Computed values

HSE06 predicts that H_i near the a-Hf<sub>0.5</sub>Zr<sub>0.5</sub>O<sub>2</sub>/a-SiO<sub>2</sub> interface (4.5 Å into the amorphous Hf0.5Zr0.5O2 from interface 1, bonded to 1 O at charge +2, bonded to 1 Hf + 1 Zr at charge -2) (remark: one site in one model; the glass itself may hold the carrier; its depth differs with its charge; this method missed its lab check) has a transition level above valence band of amorphous Hf0.5Zr0.5O2 (-1/-2) of 5.18 eV, a transition level below conduction band of amorphous Hf0.5Zr0.5O2 (-1/-2) of 0.13 eV, a transition level above valence band of amorphous SiO2 (-1/-2) of 5.88 eV and a transition level below conduction band of amorphous SiO2 (-1/-2) of 1.59 eV.